Computed values

| formula | symmetry | system | method | remark | result |
|---|---|---|---|---|---|
| gas-phase dissociative ionization e⁻ + TaF5(NCMe) → TaF5⁺ + MeCN + 2 e⁻ | - | NCMe: acetonitrile | PBE0-D3(BJ)//ωB97X-D3(BJ) | not checked against measurements | thermochemical reaction threshold ΔE(0 K) 14.20 eV |
| gaseous NiOCl⁺ | - | singlet, rearranged, cation of: chlorooxonickel | ωB97X-D3(BJ) | lacks the spin-orbit correction | charge on the Ni atom from Hirshfeld population analysis (HPA) 0.70 e; charge on the O atom from Hirshfeld population analysis (HPA) -0.07 e; charge on the Cl atom from Hirshfeld population analysis (HPA) 0.37 e |
| dissociation of adsorbed CH3CH(CH3)NCCH2 into adsorbed CH3C(CH3)NCCH2 and H on the Ni/Si-terminated NiSi(111) surface | - | - | optB88-vdW//rev-vdW-DF2 | the same calculation in rev-vdW-DF2 missed its lab check | activation energy from the adsorbed reactant 1.01 eV; apparent activation energy relative to the gas-phase reactant -1.68 eV |
| ZrO2(-111) (monoclinic, hydroxylated, bridging OH at 4.5 nm⁻²) | - | C atom (in C2F3O2; bonded to 3 F and C) of reacted CF3COOH (split into C2F3O2 (on Zr) and H (on O)), coverage 0.75 per nm² | r2SCAN ΔSCF on r2SCAN+rVV10 geometries | not checked against measurements; other products may be lower; less sure, as electrons probably drifted into a level that the hole pulls down | C 1s core-level shift with respect to C bound to 3 F and another C in gaseous CF3COOH -1.64 eV; relaxation contribution to the C 1s chemical shift, referenced to carbon bonded to 3 F and one C in the free CF3COOH molecule -1.46 eV |
| SiI4 on H-covered Ru(0001) (θ_H = 1 ML, fcc hollows) | - | coverage 0.99 per nm², intact | r2SCAN+rVV10 | not checked against measurements; at best metastable, as a reacted form is lower in r2SCAN+rVV10 | adsorption energy E_ads (negative = exothermic) -0.67 eV |
| bare W(110) | - | reaction MoO2Cl2 → MoOCl2* + O* at a full inhibitor layer of 3-hexyne (bound by hexyne → C6H9* + ½ H2; 3.4 per nm²), 1.48 nm² cell | rev-vdW-DF2//r2SCAN+rVV10 | not checked against measurements; from a constrained structure, not a true saddle; the top may be a constrained point on the way into the layer | transition-state energy referenced to the reactants at infinite separation 0.05 eV; TS energy on the inhibited surface relative to that on the uninhibited surface, each at its best site 4.43 eV |
| rock-salt LuS | - | r2SCAN structure | PBEsol | - | G/A (ballistic) across (001) 0.733 ×10¹⁵ S/m²; G/A (ballistic) across (110) 0.816 ×10¹⁵ S/m²; G/A (ballistic) across (111) 0.846 ×10¹⁵ S/m² |
| TMS-capped α-cristobalite SiO2(101) (2.4 OTMS/nm², 2.4 OH/nm²) | - | etch step (*O)Si(CH3)3 + HI(g) → (*O)SiI(CH3)2 + CH4(g) (HI replacing CH3), 1.63 nm² cell | r2SCAN+rVV10 | - | product-state length of the new Si-I bond 2.48 Å |
| gas-phase insertion reaction of SiCl2 with ZrF4 giving Zr(SiCl2F)F3 | - | - | ωB97X-D3(BJ) | - | length of the reacting Zr–F bond in the first reactant 1.90 Å; Mayer bond order of the reacting Zr-F bond in the first reactant 0.92; net charge on the Zr atom in reactant 1 by Hirshfeld partitioning 1.06 e |
| O vacancy with 2 added F atoms near the amorphous HfO2/amorphous InGa3Zn2O8 interface | - | 0.1 Å into the amorphous HfO2 from interface 2 | r2SCAN | one site in one model; shallow levels aren't counted; includes a wider rearrangement of the stack | equilibrium charge state for E_F = E_VBM of a-InGa3Zn2O8 1 e; stable charge state at the CBM of amorphous InGa3Zn2O8 0.00 e |
| Si-O bond-breaking reaction between H2O and Si(OH)F2-OH in liquid water | - | 3 further explicit waters, in pure water, associative path | r2SCAN-D4/SMD//B3LYP-D4 | this method missed its lab check; a lower path may exist | free energy of activation ΔG_act (25 °C, max. rise from reactants or any prior minimum) 59.6 kJ/mol; log10 of the per-bond transition state theory rate in s⁻¹ at 25 °C in pure H2O 2.3 |
| amorphous InGaZnO4 | - | In atom (bonded to 5 O; to 6 O without the defect; 2.36 Å from the defect) at an O vacancy holding one H (charge +1; as H on metal; the missing O was bonded to 3 In and 1 Zn; nearest metals In at 2.1 Å, In at 2.3 Å, In at 2.4 Å, Zn at 2.4 Å and Zn at 3.0 Å) | HSE06 on r2SCAN geometries | such values missed their lab check, which had only other elements; a learned potential made the glass | ¹¹⁵In NQCC (C_Q) -146 MHz |
| amorphous 5:1:3 indium-gallium-zinc oxide | - | O atom (bonded to 3 In and 1 Zn; to 3 In without the defect; 3.58 Å from the defect) at interstitial H (charge -1; as H on metal; nearest metals Zn at 1.7 Å, In at 1.9 Å, In at 2.9 Å, Zn at 3.1 Å and In at 3.5 Å) | r2SCAN | such values missed their lab check; a learned potential made the glass; usually not the lowest form at this charge; includes a lasting rearrangement of the glass | oxygen-17 quadrupolar coupling C_Q 3.54 MHz; quadrupole asymmetry parameter η 0.84 |
| oxygen vacancy (V_O) in amorphous indium gallium zinc oxide with In:Ga:Zn = 4:2:3 | - | mean over sites | DD-PBE0 + transition-state theory with r2SCAN prefactors | a learned potential made the glass; not checked against measurements; in r2SCAN it would probably ionise first at most sites; a larger cell would probably lower r2SCAN's barrier at most sites | log₁₀ Γ_v (Γ_v in s⁻¹), minimum-barrier vacancy hop, charge 0, T = 100 °C -10.3; log₁₀ Γ_v (Γ_v in s⁻¹), minimum-barrier vacancy hop, charge 0, T = 250 °C -3.3; log₁₀ Γ_v (Γ_v in s⁻¹), minimum-barrier vacancy hop, charge 0, T = 400 °C 0.5 |
| the reaction COOH* → COH* + O* on Mo(110) | - | - | rev-vdW-DF2 | not checked against measurements | reaction energy with each species adsorbed separately -1.47 eV |
| SiH4 adsorbed on the clean α-Al2O3(0001) surface | - | coverage 0.73 per nm², reacted: split into SiH3 (on Al and O) and H (on Al), 1 Si-H bond opened | ωB97M-V//r2SCAN+rVV10 | not checked against measurements; other products may be lower | energy change on reactive adsorption of the gas-phase molecule (negative if exothermic) -1.02 eV |
| wurtzite GaN with Sr on 8.33% of the cation sites and Ge on 8.33% of the cation sites | - | stress-free, one quasi-random Ga40Sr4Ge4N48 cell | HSE06 | not checked against measurements | a 3.241 Å; c lattice parameter 5.269 Å |
| TaNiAs | Pnma, orthorhombic | r2SCAN structure, axes b < a < c | PBEsol + Boltzmann transport with a constant mean free path | not checked against measurements | transverse orbital magnetoresistance ratio averaged over three axes for field times mean free path of 100 T nm 8.1 %; transverse orbital magnetoresistance ratio averaged over three axes for field times mean free path of 1000 T nm 210 %; longitudinal orbital MR (three-axis average, field × mean free path = 100 T nm) 4.2 %; longitudinal orbital MR (three-axis average, field × mean free path = 1000 T nm) 51 % |
| one Mg atom filling a single Ta vacancy 1.3 Å beneath the Al-terminated (110) facet of Al3Ta | - | - | rev-vdW-DF2 | - | signed vertical distance of Mg above the clean slab's top atoms -0.70 Å; shift of Mg from its lattice site 0.56 Å; minimum Mg–Al interatomic distance 2.75 Å; Mg Bader charge 1.42 e; Δr_max (host atoms) 0.25 Å |
| Mg3Pd | P63/mmc, hexagonal | r2SCAN structure | r2SCAN | - | Fermi velocity averaged over the Fermi surface 9.19 ×10⁵ m/s |
| TiCu3 | Pmmn | r2SCAN structure, axes a < c < b | HSE06 | - | Fermi velocity averaged over the Fermi surface 4.19 ×10⁵ m/s |
| gas-phase dissociative electron attachment e⁻ + HfCp(OH)3 → HfCp(OH)2⁻ + OH | - | - | r2SCAN-D4//ωB97X-D3(BJ) | not checked against measurements | thermochemical reaction threshold ΔE(0 K) 5.18 eV |
| formation of [Zn(NH2OH)2(H2O)4]²⁺ from [Zn(NH2OH)(H2O)5]²⁺ and NH2OH in aqueous solution with release of H2O | - | ligand, in any protonation state: hydroxylamine | LC-ωPBE-D3(BJ)/SMD//B3LYP-D4 with no outer waters | the same calculation in ωB97M-V/SMD missed its lab check; the method's mean absolute error on like measurements is 8.8 log units; a structure keeps a stray imaginary mode | log stability constant (log₁₀ K) at 25 °C 2.7 |
| monoclinic HfO2 | - | nitrogen–silicon complex (N(O)–Si(Hf)), in its lowest form at each charge | DD-r2SCAN | its two charges lie on unlike sites or axes; not checked against measurements | trap level E_t − E_v (−/2+) 2.60 eV; pressure derivative of the (+2/-1) level position above the valence-band maximum 8 meV/GPa; pressure coefficient of E_C − ε(+2/-1) 0 meV/GPa |